| formula | space group | case | method | remark | E$_{b}$ (positive if bound) [eV] |
|---|---|---|---|---|---|
| Cu | Fm-3m | Mn-N pair (Mn on Cu's site and interstitial N), 108-site supercell, 4.05 Å apart, sharing 1 host neighbour, N beside 6 Cu | RPBE on rescaled r2SCAN geometries | not checked against measurements | 0.016 |